First-principles data

BeAg2SnS4 in I-4 | r2SCAN | formation energy from the elements: -0.55 eV/atom
CaAuZn3 in I4mm | r²SCAN+SOC (remark: doubtful: it includes the strain energy of another functional's geometry) | formation energy from the elements: -0.42 eV/atom
monoclinic WO3 in P21/c | LDA (remark: doubtful: it includes the strain energy of another functional's geometry) | formation energy from the elements: -2.48 eV/atom; vs expt.: formation enthalpy -201.45 kcal/mol (298 K, yellow form)
Ti₂Se₃ in R3̄c | PBEsol | formation energy from the elements: -1.17 eV/atom
MgAsTe₂Br in C2/m | PBEsol | formation energy from the elements: -0.59 eV/atom
BiLaBa in I4/mmm | MS-PBEl (remark: doubtful: it includes the strain energy of another functional's geometry) | formation energy from the elements: -0.82 eV/atom
copper(II) stannate in R3̄ | r2SCAN | formation energy from the elements: -1.28 eV/atom
ZnMg₂BN₃ in P6₃/mmc | r2SCAN | formation energy from the elements: -0.86 eV/atom
ordered LaYAl₀.₅Ga₁.₅ in P4̄m2 | PET-OMAD-S (machine-learned potential) | formation energy from the elements: -0.54 eV/atom
Sn₃MoHfSe₁₀ in Cm | r²SCAN+rVV10+SOC (remark: doubtful: it includes the strain energy of another functional's geometry) | formation energy from the elements: -0.62 eV/atom
TaCoNiAl in F-43m | SOGGA (remark: doubtful: it includes the strain energy of another functional's geometry) | formation energy from the elements: -0.44 eV/atom
BiSc₂SbTe₆ in Pm, ultrathin sheet, number of layers: 1 | r²SCAN+D3(BJ) | formation energy from the elements: -0.73 eV/atom
Be2CuGaS4 in I-42m | PET-MAD-S 1.6+D3(BJ) (machine-learned potential) | formation energy from the elements: -1.02 eV/atom
ordered Ag₂Zn₀.₅Cd₀.₅SiS₂Se₂ in P1 | HSE06 | formation energy from the elements: -0.51 eV/atom
ordered Sr₂.₅Ca₁.₅NiS₆ in R32 | PET-OMat-S (machine-learned potential) | formation energy from the elements: -1.48 eV/atom
Hf₂Sc₇ in P3̄1m | PBEsol | formation energy from the elements: 0.05 eV/atom
NiRh₅ in P4/mmm | BEEF-vdW (remark: doubtful: it includes the strain energy of another functional's geometry) | formation energy from the elements: 0.04 eV/atom
ordered In₀.₇₅Ga₀.₂₅Sb in Amm2 | HSE06 | formation energy from the elements: -0.15 eV/atom
Sn₂GaInSrBa₂ in P1 | MACE-MPA-0 (machine-learned potential) | formation energy from the elements: -0.57 eV/atom
AgNCO in R3̄ | vdW-DF-cx (remark: doubtful: it includes the strain energy of another functional's geometry) | formation energy from the elements: 0.43 eV/atom
CaMgP2Te6 in R3 | MACE-MPA-0+D3(BJ) (machine-learned potential) | formation energy from the elements: -0.41 eV/atom
ordered Ba₂CuO₂I₀.₅Cl₀.₅Br in Amm2 | r2SCAN | formation energy from the elements: -2.20 eV/atom
ordered PbS₀.₇₅Se₀.₂₅ in P2₁/m | MS0 (remark: doubtful: it includes the strain energy of another functional's geometry) | formation energy from the elements: -0.50 eV/atom
ordered Ta₀.₂Nb₀.₈Mo in P4/mmm | PBEsol | formation energy from the elements: -0.14 eV/atom